Q: What does LAK give for a neutral Ge vacancy in Hf2TaGe2 in P4/mbm (30-atom cell, from the pure elements) (remark: doubtful: it includes the strain energy of another functional's geometry)?
A: The defect formation enthalpy ΔHf is 3.11 eV.